a Zn vacancy with added H near the interface of amorphous Al2O3 on ZnO(11-20), 2.3 Å into the ZnO from interface 1 by r2SCAN (remark: one site in one model; this method missed its lab check) => O-H bond length, charge state -1 0.983 Å, ωe of the O-H stretch, charge state -1 3467 cm-1, anharmonic O-H stretch vibration wavenumber, q = -1 3252 cm-1, harmonic ν(O-D) at q = -1 2524 cm-1, ν_anh(O-D), charge -1 2410 cm-1
C_O + H near the interface of amorphous SiO2 on amorphous InGaZnO4, 4.0 Å into the amorphous InGaZnO4 from interface 1 by r2SCAN (remark: one site in one model; the passivant doesn't stay bonded at the defect; this method missed its lab check) => O-H bond length, charge state +7 0.975 Å, ωe of the O-H stretch, charge state +7 3560 cm-1, anharmonic O-H stretch vibration wavenumber, q = +7 3330 cm-1, harmonic ν(O-D) at q = +7 2592 cm-1, ν_anh(O-D), charge +7 2470 cm-1
C on O's site with added H near the interface of amorphous Al2O3 on amorphous InGaZnO4, 0.1 Å into the amorphous InGaZnO4 from interface 2 by r2SCAN (remark: one site in one model; the passivant doesn't stay bonded at the defect; this method missed its lab check) => O-H bond length, charge state +7 0.981 Å, ωe of the O-H stretch, charge state +7 3401 cm-1, anharmonic O-H stretch vibration wavenumber, q = +7 3118 cm-1, harmonic ν(O-D) at q = +7 2476 cm-1, ν_anh(O-D), charge +7 2327 cm-1
V_O–NH complex near the a-SiO2/β-Ga2O3(-201) interface, 1.0 Å into the β-Ga2O3 from interface 1 by r2SCAN (remark: one site in one model; the passivant doesn't stay bonded at the defect; this method missed its lab check) => O-H bond length, charge state 0 0.965 Å, ωe of the O-H stretch, charge state 0 3785 cm-1, anharmonic O-H stretch vibration wavenumber, q = 0 3620 cm-1, harmonic ν(O-D) at q = 0 2755 cm-1, ν_anh(O-D), charge 0 2667 cm-1
Al on Ga's site with added H near the interface of amorphous Al2O3 on β-Ga2O3(-201), 7.0 Å into the β-Ga2O3 from interface 1 by r2SCAN (remark: one site in one model; its depth differs with its charge; this method missed its lab check) => O-H bond length, charge state +1 1.044 Å, ωe of the O-H stretch, charge state +1 2278 cm-1, anharmonic O-H stretch vibration wavenumber, q = +1 1611 cm-1, harmonic ν(O-D) at q = +1 1658 cm-1, ν_anh(O-D), charge +1 1276 cm-1
oxygen vacancy with 2 incorporated hydrogen atoms near the interface of amorphous ZrO2 on amorphous Al2O3, 0.1 Å into the amorphous Al2O3 from interface 1 by r2SCAN (remark: one site in one model; the passivant doesn't stay bonded at the defect; the defect moves or rebonds away from this site; its depth differs with its charge; this method missed its lab check) => O-H bond length, charge state +4 0.993 Å, ωe of the O-H stretch, charge state +4 3177 cm-1, anharmonic O-H stretch vibration wavenumber, q = +4 2841 cm-1, harmonic ν(O-D) at q = +4 2313 cm-1, ν_anh(O-D), charge +4 2137 cm-1